Computed values

* orthorhombic NaLi₂F₃ [Immm]: PBEsol direction-averaged hole mass mh (harmonic mean) 2.236 m0, G_Hill 37.21 GPa, Hill-averaged Young's modulus 93.08 GPa, maximum zone-centre vibrational frequency of the computational cell 437.3 cm⁻¹, ν_VRH 0.251, longitudinal wave speed cL in a polycrystal 6.428 km s⁻¹
* cubic strontium fluoride, +1.5% biaxial strain in the (110) plane, other dimensions held: vdW-DF-cx (remark: doubtful) direction-averaged hole mass mh (harmonic mean) 2.181 m0
* AlBN2 [P-4m2], +1.5% shear strain between [001] and [100]: r2SCAN (remark: doubtful) direction-averaged hole mass mh (harmonic mean) 0.891 m0
* cubic KTaO₃ (potassium tantalate) [Pm3̄m], at 10 GPa: PBE (remark: doubtful) direction-averaged hole mass mh (harmonic mean) 1.368 m0
* cubic BaO (barium oxide) [Fm3̄m], on the lattice of SrO: PBE direction-averaged hole mass mh (harmonic mean) 0.784 m0
* cubic gallium arsenide, -4.5% biaxial strain in the (111) plane, other dimensions held: WC direction-averaged hole mass mh (harmonic mean) 0.117 m0 [experiment: unstrained GaAs (F-43m): hole mass 0.45 m_e (valence band mass)]
* cubic BaPb₃Se₄ [Pm3̄m]: PBE direction-averaged hole mass mh (harmonic mean) 0.173 m0, G_Hill 23.04 GPa, Hill-averaged Young's modulus 58.60 GPa, ΔE_mix vs. Fm3̄m BaSe and Fm3̄m PbSe 17.94 meV atom⁻¹, ν_VRH 0.272, longitudinal wave speed cL in a polycrystal 3.241 km s⁻¹
* zinc-blende ZnS [F4̄3m], -3% biaxial strain in the (001) plane: optB88-vdW direction-averaged hole mass mh (harmonic mean) 0.364 m0, E_strain 10.78 meV atom⁻¹, mean in-plane stress σ∥ (positive = tensile) -2.845 GPa [experiment: unstrained ZnS (zincblende, F-43m): hole mass 0.59 m_e (300 K)]
* CaCAs2 [R-3m]: GLLB-SC direction-averaged hole mass mh (harmonic mean) 0.288 m0
* tetragonal Rb₃TaO₈ [I4̄2m]: LDA (remark: doubtful) direction-averaged hole mass mh (harmonic mean) 3.576 m0
* rhombohedral LiNCO [R3m]: TASK direction-averaged hole mass mh (harmonic mean) 2.318 m0
* trigonal CaZn₂P₂ [P3̄m1], -2% uniaxial strain along [0001]: LDA (VWN) direction-averaged hole mass mh (harmonic mean) 0.231 m0
* wurtzite boron nitride, +0.75% shear strain between [11-20] and [0001]: AM05 direction-averaged hole mass mh (harmonic mean) 0.690 m0, E_strain 0.344 meV atom⁻¹, τ_shear 2.480 GPa
* PbZnS2 [P-4m2]: PBEsol direction-averaged hole mass mh (harmonic mean) 0.562 m0
* rhombohedral MgGeN₂ (magnesium germanium nitride) [R3̄m], +1.5% biaxial strain in the (0001) plane: GLLB-SC (remark: doubtful) direction-averaged hole mass mh (harmonic mean) 0.717 m0
* diamond (carbon), +2% biaxial strain in the (001) plane: revPBE direction-averaged hole mass mh (harmonic mean) 0.332 m0 [experiment: C (diamond, Fd-3m): hole mass 1.1 m_e (single crystal, effective mass from Hall data, natural p-type, Hall measurements)]
* tetragonal CdPbS₂ [P4̄m2]: LDA direction-averaged hole mass mh (harmonic mean) 0.803 m0
* rock-salt potassium chloride [Fm3̄m], at 8 GPa: LDA direction-averaged hole mass mh (harmonic mean) 1.039 m0, G_Hill 15.03 GPa, Hill-averaged Young's modulus 41.65 GPa, elastic tensor component C11 151.6 GPa, elastic tensor component C12 15.26 GPa [experiment: KCl (Fm-3m) at ambient pressure: shear modulus 9.3 GPa, C11 40.95 GPa (adiabatic); KCl (NaCl structure, Fm-3m) at ambient pressure: Young's modulus 24.25 GPa (polycrystal, 298 K, Voigt-Reuss-Hill average of single-crystal constants, from single-crystal elastic constants); KCl (cubic, Fm-3m) at ambient pressure: C12 7.11 GPa (single crystal, 298 K)]
* carbon dioxide-V: rev-vdW-DF2 (remark: doubtful) direction-averaged hole mass mh (harmonic mean) 2.448 m0
* cubic KNa₃O₂ [Pn3̄m]: PBE (remark: doubtful) direction-averaged hole mass mh (harmonic mean) 5.054 m0
* rhombohedral cadmium titanate: LDA (remark: doubtful) direction-averaged hole mass mh (harmonic mean) 1.364 m0
* antifluorite sodium selenide: PBE+D3 direction-averaged hole mass mh (harmonic mean) 0.763 m0
* tetragonal TiSiO₄ (titanium orthosilicate) [I4̄], on the lattice of GeSiO4: LAK (remark: doubtful) direction-averaged hole mass mh (harmonic mean) 4.950 m0
* cubic boron phosphide: r2SCAN direction-averaged hole mass mh (harmonic mean) 0.265 m0
* 2H-LiNbS₂: LDA direction-averaged hole mass mh (harmonic mean) 0.567 m0
* orthorhombic Si₂P₂O [Cmc2₁]: PBEsol direction-averaged hole mass mh (harmonic mean) 0.693 m0, G_Hill 36.72 GPa, Hill-averaged Young's modulus 81.87 GPa, ν_VRH 0.115, longitudinal wave speed cL in a polycrystal 5.840 km s⁻¹
* tetragonal GeSiC₂ [P4̄m2], +1% uniaxial strain along [001]: PBEsol direction-averaged hole mass mh (harmonic mean) 0.407 m0, G_Hill 166.5 GPa, Hill-averaged Young's modulus 390.9 GPa, elastic tensor component C11 459.6 GPa, elastic tensor component C12 23.02 GPa
* 3R-ScCuO₂: PBEsol (remark: doubtful) direction-averaged hole mass mh (harmonic mean) 0.901 m0
* cubic boron arsenide: GFN1-xTB (tight binding) direction-averaged hole mass mh (harmonic mean) 0.203 m0
* rutile tin dioxide [P4₂/mnm], at 4 GPa: GLLB-SC direction-averaged hole mass mh (harmonic mean) 1.646 m0
* tetragonal ZrHfO₄ [I4₁/a]: SCAN (remark: doubtful) direction-averaged hole mass mh (harmonic mean) 1.605 m0
* ceria (CeO2) [Fm-3m], -2% uniaxial strain along [111]: PBEsol (remark: doubtful) direction-averaged hole mass mh (harmonic mean) 1.343 m0